compound & case & theory & remark & ⁶⁹Ga isotropic hyperfine coupling [MHz] & dipolar hyperfine coupling T(⁶⁹Ga) (A∥ = A$_{iso}$ + 2T) [MHz] \\
\hline
GaN & B–Fe defect pair ($\mathrm{B_{Ga}}$–$\mathrm{Fe_{Ga}}$), charge 0, spin 5/2, about C1 symmetry, nucleus: Ga with 4 N at 1.95 to 1.96 Å, 3.21 Å from the atom with the most spin & r2SCAN on HSE06 geometries & the isotropic part lacks core polarization; in a test radical the isotropic part was over 25% off the all-electron value & 7.15 & 1.01 \\